Simulation summary

SiH3SiH2SiH2 adsorbed on Si-terminated IrSi(011) (axes b < a < c) precovered with 7.6 Si per nm², simulation cell of 1.57 nm² in the surface plane by r2SCAN+rVV10//rev-vdW-DF2 (remark: the same calculation in rev-vdW-DF2 missed its lab check on clean surfaces) → formation energy relative to SiH4(g) and H2(g) -1.03 eV